Calculated properties

the interface of LaScO₃ with CaSnO₃, pseudomorphic on LaScO₃(001) was studied in a dielectric-dependent hybrid + SOC, where its VBO (LaScO₃ relative to CaSnO₃) equals 0.688 eV, its calculated E_g(LaScO₃) equals 6.17 eV and its calculated E_g(CaSnO₃) equals 4.53 eV.
Within HSE06 + SOC, Ge/In0.3125Al0.6875P on Ge(110) is found to have a VBO (Ge relative to In₀.₃₁₂₅Al₀.₆₈₇₅P) of 1.43 eV, a calculated E_g(Ge) of 0.716 eV and a calculated E_g(In₀.₃₁₂₅Al₀.₆₈₇₅P) of 2.17 eV.
Within HSE06 + SOC, the interface of InAlP (62.5% In) with ZnSeTe (12.5% Te), pseudomorphic on GaAs(110) is found to have a VBO (In₀.₆₂₅Al₀.₃₇₅P relative to ZnSe₀.₈₇₅Te₀.₁₂₅) of 0.105 eV, a calculated E_g(In₀.₆₂₅Al₀.₃₇₅P) of 2.08 eV and a calculated E_g(ZnSe₀.₈₇₅Te₀.₁₂₅) of 2.08 eV.
the interface of NaSbO₃ with AgTaO₃, pseudomorphic on LSAT(001) was studied in a dielectric-dependent hybrid + SOC, where its VBO (NaSbO₃ relative to AgTaO₃) equals -1.64 eV, its calculated E_g(NaSbO₃) equals 3.63 eV and its calculated E_g(AgTaO₃) equals 3.07 eV.
Within a dielectric-dependent hybrid + SOC, the interface of PbTiO₃ with CaSn₀.₅Ge₀.₅O₃, pseudomorphic on CaTiO₃(001) is found to have a VBO (PbTiO₃ relative to CaSn₀.₅Ge₀.₅O₃) of 2.10 eV, a calculated E_g(PbTiO₃) of 2.16 eV and a calculated E_g(CaSn₀.₅Ge₀.₅O₃) of 5.02 eV.
Within a dielectric-dependent hybrid + SOC, the interface of BiAlO₃ with NaSbO₃, pseudomorphic on NaSbO₃(001) is found to have a VBO (BiAlO₃ relative to NaSbO₃) of 1.78 eV, a calculated E_g(BiAlO₃) of 2.62 eV and a calculated E_g(NaSbO₃) of 3.82 eV.
the interface of β-Al₀.₂₅In₀.₂₅Ga₁.₅O₃ with β-Al₁.₅In₀.₂₅Ga₀.₂₅O₃, pseudomorphic on β-Al₀.₇₅Ga₁.₂₅O₃(010) was studied in a dielectric-dependent hybrid + SOC (remark: this method failed a lab check: barrier for holes), where its VBO (β-Al₀.₂₅In₀.₂₅Ga₁.₅O₃ relative to β-Al₁.₅In₀.₂₅Ga₀.₂₅O₃) equals 0.245 eV.
the interface of β-(Al0.75Ga0.25)2O3 with β-(Al0.625Ga0.375)2O3, pseudomorphic on β-(Al0.625Ga0.375)2O3(001) was studied in a dielectric-dependent hybrid + SOC (remark: this method failed a lab check: barrier for holes), where its VBO (β-(Al0.75Ga0.25)2O3 relative to β-(Al0.625Ga0.375)2O3) equals -0.0870 eV.